First-principles data

orthorhombic AlInBSb₃ (Pmn2₁) | PET-OMAD-S (machine-learned potential) | elastic Debye temperature θD 254.1 K
tetragonal AlGaBeSe₄ (I4̄) | PBEsol | elastic Debye temperature θD 308.8 K
trigonal Ag₂SrSe₂ (P3̄m1) | PBEsol | elastic Debye temperature θD 190.3 K
monoclinic Bi₃AuO₆ (P2/m) | PBEsol | elastic Debye temperature θD 228.8 K